1. Mn-Fe compound Mn2Fe5 (P-1): r2SCAN (remark: metallic, and in good metals electrons carry most of the heat) bulk over shear modulus 2.05, longitudinal sound speed 5.20 km/s, transverse sound speed 2.83 km/s, mean sound speed 3.16 km/s, Debye temperature 406 K, minimum lattice thermal conductivity 1.1 W/(m K)
2. C18H12Lu2O14 (P-1): r2SCAN+rVV10 bulk over shear modulus 2.38, longitudinal sound speed 4.42 km/s, transverse sound speed 2.30 km/s, mean sound speed 2.57 km/s, Debye temperature 351 K, minimum lattice thermal conductivity 1.1 W/(m K)
3. Sc3ZnGa3 (C2/m): r2SCAN (remark: metallic, and in good metals electrons carry most of the heat) bulk over shear modulus 1.51, longitudinal sound speed 5.63 km/s, transverse sound speed 3.34 km/s, mean sound speed 3.70 km/s, Debye temperature 414 K, minimum lattice thermal conductivity 0.97 W/(m K)
4. La2YIn9 (P4/mmm): r2SCAN (remark: metallic, and in good metals electrons carry most of the heat) bulk over shear modulus 1.89, longitudinal sound speed 3.61 km/s, transverse sound speed 2.01 km/s, mean sound speed 2.24 km/s, Debye temperature 224 K, minimum lattice thermal conductivity 0.48 W/(m K)
5. calcium yttrium platinum phosphide CaYPt2P2 (P-3m1): r2SCAN (remark: metallic, and in good metals electrons carry most of the heat) bulk over shear modulus 2.38, longitudinal sound speed 4.66 km/s, transverse sound speed 2.42 km/s, mean sound speed 2.71 km/s, Debye temperature 300 K, minimum lattice thermal conductivity 0.73 W/(m K)
6. Ti-Ni-Rh-Pd compound TiNiRhPd (Pmmm): r2SCAN (remark: metallic, and in good metals electrons carry most of the heat) bulk over shear modulus 1.99, longitudinal sound speed 6.07 km/s, transverse sound speed 3.33 km/s, mean sound speed 3.71 km/s, Debye temperature 465 K, minimum lattice thermal conductivity 1.3 W/(m K)
7. Mg-Mn-Pd compound Mg2MnPd8 (C2/m): r2SCAN (remark: metallic, and in good metals electrons carry most of the heat) bulk over shear modulus 2.76, longitudinal sound speed 4.73 km/s, transverse sound speed 2.34 km/s, mean sound speed 2.63 km/s, Debye temperature 316 K, minimum lattice thermal conductivity 0.85 W/(m K)
8. Sr-Mg-Zn compound SrMg10Zn2 (Fmmm): r2SCAN (remark: metallic, and in good metals electrons carry most of the heat) bulk over shear modulus 1.57, longitudinal sound speed 5.33 km/s, transverse sound speed 3.12 km/s, mean sound speed 3.46 km/s, Debye temperature 364 K, minimum lattice thermal conductivity 0.80 W/(m K)
9. potassium sodium aluminum phosphide K2NaAlP2 (Ibam): r2SCAN+rVV10 bulk over shear modulus 1.59, longitudinal sound speed 5.08 km/s, transverse sound speed 2.97 km/s, mean sound speed 3.29 km/s, Debye temperature 336 K, minimum lattice thermal conductivity 0.72 W/(m K)
10. Ni3Sn-type Mn3Sn: r2SCAN (remark: metallic, and in good metals electrons carry most of the heat) bulk over shear modulus 1.58, longitudinal sound speed 4.45 km/s, transverse sound speed 2.61 km/s, mean sound speed 2.89 km/s, Debye temperature 338 K, minimum lattice thermal conductivity 0.83 W/(m K)
11. yttrium scandium nitride YScN2 (P4/mmm): r2SCAN bulk over shear modulus 1.30, longitudinal sound speed 8.57 km/s, transverse sound speed 5.28 km/s, mean sound speed 5.83 km/s, Debye temperature 735 K, minimum lattice thermal conductivity 1.9 W/(m K)
12. barium platinum vanadium oxide BaPtV2O8 (C2/m): r2SCAN bulk over shear modulus 1.91, longitudinal sound speed 4.31 km/s, transverse sound speed 2.39 km/s, mean sound speed 2.67 km/s, Debye temperature 321 K, minimum lattice thermal conductivity 0.83 W/(m K)